NbW₅Mo₂ (P4₂/mmc) by GGA-PBEsol -> formation enthalpy -0.04 eV per atom
Co₂Ni₂SnSi (Pmc2₁) by r²SCAN (remark: doubtful: it includes the strain energy of another functional's geometry) -> formation enthalpy -0.13 eV per atom
MgCd₃Se₂Te₂ (Cmmm) by MACE-MPA-0 (machine-learned potential) -> formation enthalpy -0.51 eV per atom
HfCo₂Al (P4/mmm) by MACE-MPA-0 (machine-learned potential) -> formation enthalpy -0.51 eV per atom
ZrTi₅Ga₂O₂ (Amm2) by GGA-PBEsol -> formation enthalpy -1.43 eV per atom
Al4B2N4AsP (Cm) by GGA-PBEsol -> formation enthalpy -0.81 eV per atom
Al₂PAs (P4/mmm) by r²SCAN -> formation enthalpy -0.30 eV per atom
CoNi (Pnma) by HSE (remark: doubtful: the cell isn't fully relaxed) -> formation enthalpy -0.09 eV per atom
Rh₃Ag₂In (P4/mmm) by SevenNet-0 (machine-learned potential) -> formation enthalpy 0.08 eV per atom
Zr₂TiNbSi₄ (Pm) by GGA-PBEsol -> formation enthalpy -0.87 eV per atom
ReMo2S3Se3 (P3m1) by LDA (remark: doubtful: it includes the strain energy of another functional's geometry) -> formation enthalpy -0.71 eV per atom
PdSBr (C2/m) by r²SCAN+rVV10 -> formation enthalpy -0.51 eV per atom